DFT results

Bi2MgS4 [C2/m], electrons | HSE06 with spin–orbit coupling | Seebeck coefficient at 300 K (doping 1e+18 per cm³): -552 μV/K | Seebeck coefficient at 300 K (doping 1e+19 per cm³): -354 μV/K | Seebeck coefficient at 300 K (doping 1e+20 per cm³): -162 μV/K | Seebeck coefficient at 300 K (doping 1e+21 per cm³): -10 μV/K
N3WY [C2/c] | HSE06 | electronic permittivity: 6.09 | refractive index: 2.47 | birefringence: 0.159 | reflectance below the gap: 0.179 | electronic polarisability: 11.4 Å³ per formula unit
Ag2CaP2Sr [P-3m1] | r²SCAN | rms displacement along one axis at 298 K (Sr): 0.097 Å | rms displacement along one axis at 298 K (Ca): 0.105 Å | rms displacement along one axis at 298 K (Ag): 0.107 Å | rms displacement along one axis at 298 K (P): 0.101 Å
Ba2O6UZn [Fm-3m] | r²SCAN | calculated least direct gap: 1.95 eV | calculated band gap with spin-orbit coupling: 1.63 eV
BaMn2O3 [Immm], at 600 K | r²SCAN+U | lattice thermal conductivity within one 100 nm grain (a): 1.9 W/(m K) | lattice thermal conductivity within one 100 nm grain (b): 2.4 W/(m K) | lattice thermal conductivity within one 100 nm grain (c): 1.8 W/(m K)
LaNi2GeAs [P4/nmm] | r²SCAN | plasma energy: 4.4 eV | root mean square Fermi speed: 0.51 ×10⁶ m/s | states of both spins at Fermi level: 0.48 per eV per atom | electron phonon coupling lambda: 0.44 | transport electron phonon coupling: 0.46 | phonon energy below which half of the transport coupling lies: 13 meV
NiP2Se6 [C2] | r²SCAN with spin–orbit coupling (remark: The undoped crystal's own electrons and holes change the coefficient by 10 μV/K or more up to 10¹⁸ per cm³ at 300 K, up to 10²⁰ at 600 K and up to 10²¹ at 900 K, and the second set's often at heavier doping and lower temperature too. Those values, of which some even have their sign reversed, hang on the gap, and on giving electrons and holes the same relaxation time. r2SCAN usually makes a gap too narrow. HSE06 gives these bands a gap of 0.56 eV) | undoped conductivity over relaxation time (300 K): 0.061 ×10¹⁸ per Ω m s | undoped conductivity over relaxation time (600 K): 1.2 ×10¹⁸ per Ω m s | undoped conductivity over relaxation time (900 K): 3.9 ×10¹⁸ per Ω m s
Cd(OH)2 [P-3m1] | r²SCAN+rVV10 and r²SCAN | electron Frohlich coupling: 1.51 | electron polaron binding: 94 meV | electron polaron mass: 0.45 m_e | hole Frohlich coupling: 3.20 | hole polaron binding: 205 meV | mean longitudinal polar phonon: 61 meV